Calculated properties

formula; space group; theory; density of states within about 0.4 eV of the Fermi energy [states/eV per atom]
La5As4Bi; I4/mmm; DFT (r2SCAN); 0.095